Formula; Space group; Case; Functional; Result
monoclinic GeSi₇; Cm; -2.4% biaxial strain parallel to (001); PET-OMAD-S (machine-learned potential); "energy relative to the unstrained cell 11.50 meV/atom; mean in-plane stress, positive in tension -3.866 GPa"
hexagonal strontium gold antimonide (SrAuSb); P-6m2; under uniaxial strain of -1.6% in the [11-20] direction; MACE-MPA-0 (machine-learned potential); "energy relative to the unstrained cell 1.896 meV/atom; uniaxial stress, positive in tension -1.321 GPa"
β-GaS; P6₃/mmc; shear strain of +1.12% between the [1-100] and [11-20] directions; rVV10; "energy relative to the unstrained cell 0.339 meV/atom; shear stress 0.436 GPa"
trigonal strontium ruthenium oxide (SrRu₂O₆); P-31m; shear strain of +2.25% between the [1-100] and [0001] directions; DFT (PBEsol); "energy relative to the unstrained cell 0.810 meV/atom; shear stress 0.854 GPa"
trigonal Cs₂La₂SSe₃; P3m1; +1.5% biaxial strain parallel to (0001); PET-MAD-S 1.6 (machine-learned potential); "energy relative to the unstrained cell 3.433 meV/atom; mean in-plane stress, positive in tension 1.022 GPa"
β-TeO₃; -; -4.5% (11-20) biaxial strain, out-of-plane dimension fixed; MS-B86bl; "energy relative to the unstrained cell 52.73 meV/atom; mean in-plane stress, positive in tension -16.61 GPa"
orthorhombic Al₂Ga₂SbAs₃; Pmm2; +0.75% biaxial strain parallel to (001); MACE-MPA-0+D3(BJ) (machine-learned potential); "energy relative to the unstrained cell 0.671 meV/atom; mean in-plane stress, positive in tension 0.581 GPa"
wurtzite GaP; P6₃mc; -0.75% biaxial strain parallel to (10-10); r2SCAN meta-GGA; "energy relative to the unstrained cell 1.419 meV/atom; mean in-plane stress, positive in tension -1.515 GPa"